* Pd2Se2Y7 (#44), neutral Pd vacancy, 33 atoms/cell: HSE12s N(E) within ~0.4 eV of EF 0.761 states/eV per atom
* In3AlPSb3 (R3m): r²SCAN N(E) within ~0.4 eV of EF 0.051 states/eV per atom
* AgCu6 (#148), Pt incorporated on the Ag sublattice, 1 in every 4 substituted: WC N(E) within ~0.4 eV of EF 0.306 states/eV per atom
* NiPtRh2 (#123): BEEF-vdW N(E) within ~0.4 eV of EF 1.425 states/eV per atom, spin polarization around the Fermi energy -23.95 %, maximum local spin moment 0.835 μ_B
* S6Sc5 (#12), Mo incorporated on the Sc sublattice (site 3 of 3), 1 in every 15 substituted: GGA-PBEsol N(E) within ~0.4 eV of EF 0.373 states/eV per atom
* C2HfTa3 (#164), Y incorporated on the Hf sublattice, 1 in every 6 substituted: r2SCAN+SOC N(E) within ~0.4 eV of EF 0.487 states/eV per atom
* EuRu2P2 (I4/mmm), Cu substituting for Ru, 1 in 10: GGA-PBEsol N(E) within ~0.4 eV of EF 1.288 states/eV per atom, spin polarization around the Fermi energy 64.51 %, total spin magnetic moment of the cell 33.53 μ_B, maximum local spin moment 6.651 μ_B
* La6Sb5Se (#12): HSE (remark: doubtful) N(E) within ~0.4 eV of EF 0.196 states/eV per atom